Computed values

| formula | space group | system | theory | surface energy per unit area [J/m²] |
|---|---|---|---|---|
| cubic MoZn | Fd-3m, #227 | (111) face | r2SCAN | 1.4 |